Computed values

At the r²SCAN level, one F atom captured by the B monovacancy in TiB₂ [P6/mmm, No. 191] (3 Ti and 4 B around the fluorine atom) shows a smallest ħω of the three localized F modes in a rigid host lattice of 45 meV, a F vibrational energy ħω (middle of three modes, frozen host lattice) of 65 meV and an energy of the highest of the three local vibrational modes of F in a frozen host lattice of 65 meV.